{"compound": "amorphous HfO2 with 6.7 OH/nm²", "system": "MoOCl4 adsorbed, surface cell area 1.19 nm²", "method": "transition-state theory on ωB97M-V//r2SCAN+rVV10", "remark": "not checked against measurements; includes a rearrangement of the surface; one patch of a glass that a learned potential made", "Arrhenius activation energy of molecular desorption (250 °C) [eV]": 2.10, "log10 of the rate constant of molecular desorption in s⁻¹ (150 °C)": -7.3, "log10 of the rate constant of molecular desorption in s⁻¹ (250 °C)": -2.5, "log10 of the rate constant of molecular desorption in s⁻¹ (350 °C)": 0.8, "log10 of the rate constant of molecular desorption in s⁻¹ (450 °C)": 3.1}
{"compound": "bare TiN(100)", "system": "reaction [C8H17O3P]H* + MoCl5 → [C8H17O3P]MoCl4* + HCl at a full inhibitor layer of octylphosphonic acid (bound by OctPO3H2 → PC8H18O3* + ½ H2; 5.0 per nm²), less one molecule per cell,, 1.78 nm² cell", "method": "optB88-vdW//r2SCAN+rVV10", "remark": "not checked against measurements; an unconfirmed saddle", "transition-state energy (relative to the separated reactants) [eV]": 0.12}
{"compound": "amorphous SiO2 with 4.1 OH/nm²", "system": "reaction Si(OH)(OtBu)3 → C12H27O4Si* + H* (by O-H scission, and then H2O leaves to the gas; Si(OH)(OtBu)3 = tris(tert-butoxy)(hydroxy)silane) at a full inhibitor layer of (dimethylamino)trimethylsilane (bound by SiMe3(NMe2) + H* → SiC3H9* + C2H7N; 2.8 per nm²), surface cell area 1.45 nm²", "method": "r2SCAN+rVV10", "remark": "an unconfirmed saddle; one patch of a glass that a learned potential made; the slab has a lower form", "Bader charge of the reacting Si atom at the transition state [e]": 3.34, "Bader charge of the reacting H atom at the transition state [e]": 0.58}